Simulation summary

Q: What does PBEsol give for rhombohedral In2GaAl2P5 (R3m) (+1% biaxial strain in the (10-10) plane)?
A: The lattice constant c is 49.31 Å, the density is 3.739 g/cm³, the mean distance to the nearest neighbour is 2.404 Å, the shortest distance from P to its first shell of neighbours is 2.362 Å, the longest distance from P to its first shell of neighbours is 2.561 Å and the strain normal to the (10-10) plane is -0.704 %.

Q: What does PBEsol give for hexagonal Pd2Ge (P-62m) (+3% biaxial strain in the (10-10) plane)?
A: The lattice constant c is 3.546 Å, the density is 10.48 g/cm³, the mean distance to the nearest neighbour is 2.499 Å, the shortest distance from Ge to its first shell of neighbours is 2.442 Å, the longest distance from Ge to its first shell of neighbours is 2.833 Å and the strain normal to the (10-10) plane is -3.670 %.
Measurements on unstrained Pd2Ge (Fe2P type, P-62m) find a = 6.712, c = 3.408 Å and a density of 10.69 g/cm³ (X-ray density).

Q: What does PBEsol give for hcp elemental cadmium (P6_3/mmc) (-3% biaxial strain in the (0001) plane) (remark: doubtful: the k-mesh, or the interpolation on it, may be too coarse)?
A: The lattice constant c is 5.696 Å, the density is 9.393 g/cm³, the longest distance from Cd to its first shell of neighbours is 3.286 Å and the strain normal to the (0001) plane is 1.201 %.
Experiment gives unstrained Cd (distorted hexagonal, P63/mmc) a density of 8.65 g/cm³. Experiment gives unstrained Cd (hexagonal, P63/mmc) a = 2.97, c = 5.61 Å.

Q: What does LDA give for tetragonal Mg2SnSiN4 (I-4) (+0.75% uniaxial strain along [100])?
A: The lattice constant c is 8.715 Å, the density is 4.364 g/cm³, the mean distance to the nearest neighbour is 1.874 Å, the shortest distance from Mg to its first shell of neighbours is 2.057 Å, the longest distance from Mg to its first shell of neighbours is 2.100 Å and the mean transverse strain is -0.275 %.

Q: What does PBEsol give for rhombohedral WTi3C4 (R-3m) (-0.8% biaxial strain in the (10-10) plane)?
A: The lattice constant c is 29.68 Å, the density is 7.902 g/cm³, the mean distance to the nearest neighbour is 2.137 Å, the shortest distance from W to its first shell of neighbours is 2.147 Å, the longest distance from W to its first shell of neighbours is 2.155 Å and the strain normal to the (10-10) plane is 0.458 %.

Task: estimate the PBEsol result for tetragonal aluminium orthophosphate (I-4) (-1.2% uniaxial strain along [110]).
Answer: lattice constant c 7.440 Å, density 2.163 g/cm³, mean distance to the nearest neighbour 1.568 Å, shortest distance from O to its first shell of neighbours 1.533 Å, longest distance from O to its first shell of neighbours 1.534 Å and mean transverse strain 0.071 %
When unstrained AlPO4 (phase not stated) is measured, the density is 2.56 g/cm³ (296 K).

Task: estimate the PBE result for tetragonal Ti2Ru3Al3 (P-4m2) (+1.6% biaxial strain in the (100) plane).
Answer: lattice constant c 8.286 Å, density 6.758 g/cm³, mean distance to the nearest neighbour 2.657 Å, shortest distance from Ti to its first shell of neighbours 2.640 Å, longest distance from Ti to its first shell of neighbours 2.987 Å and strain normal to the (100) plane -2.382 %

Task: estimate the PBEsol result for rhombohedral cadmium zirconate (R3c) (+0.5% biaxial strain in the (10-10) plane).
Answer: lattice constant c 14.57 Å, density 6.442 g/cm³, mean distance to the nearest neighbour 2.091 Å, shortest distance from Zr to its first shell of neighbours 2.056 Å, longest distance from Zr to its first shell of neighbours 2.169 Å and strain normal to the (10-10) plane -0.481 %

Q: What does PBE+D3(BJ) give for W3ReSe8 (P-6m2) (-1.6% uniaxial strain along [11-20])?
A: The lattice constant c is 25.59 Å, the density is 9.723 g/cm³, the mean distance to the nearest neighbour is 2.526 Å, the shortest distance from Se to its first shell of neighbours is 2.526 Å, the longest distance from Se to its first shell of neighbours is 2.536 Å and the mean transverse strain is 0.241 %.

Task: estimate the PBE result for tetragonal CoGa3 (P4_2/mnm) (-1% uniaxial strain along [100]).
Answer: lattice constant c 6.512 Å, density 7.005 g/cm³, mean distance to the nearest neighbour 2.372 Å, shortest distance from Ga to its first shell of neighbours 2.359 Å, longest distance from Ga to its first shell of neighbours 2.906 Å and mean transverse strain 0.286 %
Experimentally, unstrained CoGa3 (CoGa3 type, tP16, P42/mnm) has a = 6.26, c = 6.48 Å.

Q: What does PBE+D3(BJ) give for rhombohedral ordered AlTe0.5Se0.5 (R3m) (remark: doubtful)?
A: The lattice constant c is 24.96 Å.

Task: estimate the rev-vdW-DF2 result for rhombohedral TlSbPF (R3m) (+1.5% uniaxial strain along [1-100]) (remark: doubtful).
Answer: lattice constant c 21.78 Å